Calculations on AgAlGeTe4 (I-4) with r2SCAN + spin-orbit coupling (remark: The undoped crystal's own electrons and holes change the coefficient by 10 μV/K or more up to 10¹⁸ per cm³ at 600 K and up to 10¹⁹ at 900 K, and the second set's often at heavier doping and lower temperature too. Those values hang on the gap, and on giving electrons and holes the same relaxation time. r2SCAN usually makes a gap too narrow. HSE06 gives these bands a gap of 0.88 eV) yield a thermopower S (undoped, a direction, 300 K) of 239 μV K⁻¹, a thermopower S (undoped, a direction, 600 K) of 50 μV K⁻¹, a thermopower S (undoped, a direction, 900 K) of 22 μV K⁻¹, a thermoelectric power of the undoped crystal parallel to the c axis at room temperature of -277 μV K⁻¹, a thermoelectric power of the undoped crystal parallel to the c axis at 600 K of -184 μV K⁻¹ and a thermoelectric power of the undoped crystal parallel to the c axis at 900 K of -134 μV K⁻¹.